Calculated properties

HSE06 predicts that Ni on Y's site in cubic Y2O3 (space group Ia-3) (charge -1, spin 1, on the Y site with 6 O at a mean 2.28 Å, about S6 symmetry, nucleus: Ni with 6 O at 2.24 Å, part of the defect and with the most spin) (remark: not checked against measurements) has an eQV_zz/h for ⁶¹Ni of -6.96 MHz and an EFG asymmetry parameter η of 0.00. DD-PBE0 on HSE06 geometries predicts that a nickel dopant on a magnesium site in periclase (MgO) (charge -1, spin 1/2, about D2h symmetry, nucleus: Ni with 6 O at 2.15 to 2.26 Å, part of the defect and with the most spin) (remark: not checked against measurements) has an eQV_zz/h for ⁶¹Ni of 99.8 MHz. HSE06 predicts that indium on a lattice site paired with an interstitial nickel atom in diamond cubic Si (charge 0, spin 1/2, about Cs symmetry, nucleus: Ni with 5 Si at 2.27 to 2.37 Å and 1 In at 2.53 Å, part of the defect and with the most spin) (remark: not checked against measurements) has an eQV_zz/h for ⁶¹Ni of -20.4 MHz and an EFG asymmetry parameter η of 0.20.